First-principles data

SiGe [#4] was studied in r2SCAN meta-GGA, where its shortest interatomic distance involving Si equals 2.351 Å.